bare rutile SnO2(110), ordered monolayer of the carboxylic acid C7HF5O2 (R-COOH → RCOO* + H*, R = pentafluorophenyl, H* on a surface anion), 1.86 molecules per nm², 2 per cell by rev-vdW-DF2 (remark: this kind of calculation missed its lab check; sensitive to the slab's thickness; such tilts were far too large) → average inclination of the tails to the substrate normal 32.5 °
bare Ir(111), band of the symmetric C-H stretch of CH3 bonded to C (the lower in wavenumber of 2 such; one mode per cell) at the reacting site before the step ZnEt* → Zn* + Et* (earlier: ZnEt2 dissociates at its bond to Et), 1.0 nm² cell by rev-vdW-DF2 → bond length averaged over the stretching bonds 1.108 angstrom
interstitial H near the interface of Si3N4 on the polar faces of GaN, 2.7 Å into the amorphous Si3N4 from interface 1, the Ga face, (0001), of GaN against Si3N4, bonded to 1 N at charge +2, bonded to 1 Si at charge -1 by HISS (remark: one site in one model; the defect moves or rebonds away from this site; the H stays a proton, with its electrons on the stack's own atoms; its depth differs with its charge; the same calculation in HSE06 missed its lab check) → U_eff = E(q+1) + E(q−1) − 2E(q) at q = 0 -0.45 eV
decomposition of cyclo[C(CH3)(SiCl2)CHCHCHCH]* to (MeCp)* + SiCl2* over Sc/Si-terminated ScSi(010) (axis convention c < a < b) by harmonic transition-state theory on optB88-vdW//rev-vdW-DF2 (remark: the same calculation in rev-vdW-DF2 missed its lab check on barriers; the path may rise further; the barrier may be far too high, as the path may not begin at the reactant's lowest pose; only an estimate, as no saddle converged; further bonds break past the saddle) → log10 of the forward rate coefficient in s⁻¹ at 200 °C 9.8, log10 of the forward rate coefficient in s⁻¹ at 300 °C 10.3, log10 of the forward rate coefficient in s⁻¹ at 400 °C 10.7, base-10 logarithm of the per-site reverse rate constant in s⁻¹ at 300 °C and unit coverages -3.8